r2SCAN+U predicts that CrTi3V2(PO4)6 (space group R3) has an average Bader charge of Cr of 2.01 e, an average Bader charge of Ti of 2.37 e, an average Bader charge of V of 1.63 e, an average Bader charge of P of 3.91 e and an average Bader charge of O of -1.49 e. r2SCAN predicts that the Pr-Ag-Sn compound PrAgSn (space group P6_3mc) has an elastic constant C11 of 135 GPa, an elastic constant C12 of 59.3 GPa, an elastic constant C13 of 43.8 GPa, an elastic constant C33 of 94.6 GPa and an elastic constant C44 of 49.9 GPa. r2SCAN gives Li2CdPb (space group Fm-3m) a compression modulus of 36 GPa. HSE06 gives EuMnFeCmO6 (space group F-43m) a theoretical band gap of 0.19 eV.